bare Cu(111) slab, surface Cu atom (bonded to H and 9 Cu, and to Si of the adsorbate; 0.1 Å above the adsorbate-free surface's top heavy atom) beside intact adsorbed Si2H6, coverage 1.14 per nm²
functional: r²SCAN on r²SCAN+rVV10 geometries
remark: partly dissociated, with a bond stretched by over 18%; at best metastable, as a reacted form is lower
net Bader charge of the copper atom in the ground state: 0.05 e
Q_Bader of Cu (final state, incl. core-hole charge): 0.55 e